Compound & Symmetry & System & Functional & Remark & Electronic density of states near the Fermi level (within about 0.4 eV) [states/eV per atom] \\
\hline
Y3Pd2Zn intermetallic & No. 123 & Li(Pd), substitution level 1/8 & GGA-PBEsol & - & 0.703 \\
Pt2NiCu2Al7 intermetallic & No. 8 & Al(Cu)⁰ (next to 5 Al and 3 Ni), supercell of 36 atoms & HSE & doubtful & 0.355 \\
Sc2Ge3S3Te3 & R3m & - & rVV10 & - & 0.309 \\
Y3Ag2Si4 & C2/m & neutral Ag vacancy, 27-atom cell & r²SCAN & - & 0.341 \\
Ni2AgAl3 intermetallic & No. 156 & Cu(Ni) (6-fold site), substitution level 1/8 & MS-PBEl & - & 0.477 \\
Ba3CaNi intermetallic & No. 166 & - & vdW-DF3-opt1 & - & 0.891 \\
TaMo3Se6Te2 & No. 1 & Mo(i)⁰, supercell of 24 atoms & r²SCAN & doubtful: the cells may differ in a second way, such as a distortion that only some of them made, so their differences needn't come from the stated change & 0.254 \\
Zr7CN6 & C2/m & neutral N vacancy (site 1 of 3), 42-atom cell & HSE & - & 0.271 \\
MgLaAgSi2 & I-4m2 & - & GGA-PBEsol & - & 0.408 \\
Hf7TaC6N2 & No. 8 & V(Hf)⁰ (site 1 of 7), supercell of 48 atoms & HSE & - & 0.139 \\
Ti2IrSi2 (titanium iridium silicide) & No. 127 & - & HISS & - & 0.271 \\
Al6N4PSb & Cm & - & HSE12s+SOC & - & 0.081 \\